Computed values

CdZn3S2Se2 (P3m1), at 6 GPa | DFT (PBE) (remark: doubtful) | relative permittivity ε_r (electronic contribution, averaged over directions): 6.709
Ga6P5As (P3m1) | DFT (r2SCAN) | relative permittivity ε_r (electronic contribution, averaged over directions): 9.634
wurtzite CdS | PBE+D3(BJ) (remark: doubtful) | relative permittivity ε_r (electronic contribution, averaged over directions): 6.042 | static refractive index n(0) averaged over directions: 2.458; vs experiment: electronic permittivity 5.26, refractive index 2.44
Al2GaN3 (P3m1) | DFT (PBEsol) | relative permittivity ε_r (electronic contribution, averaged over directions): 5.058